We ran LDA on orthorhombic ordered Ba₂MgInSi₁.₅Ge₀.₅ [#42] and found that its near-Fermi-level density of states (DOS, window half-width ≈ 0.4 eV) is 0.482 states/eV per atom.
When CuAu-ordered GaSb₀.₅As₀.₅ [#115] is calculated with PBEsol, the mass density is 5.458 g/cm^3, the mean nearest-neighbor separation is 2.523 angstrom, the Sb–neighbour distance averaged over the 4 closest atoms is 2.612 angstrom and the As–neighbour distance averaged over the 4 closest atoms is 2.493 angstrom.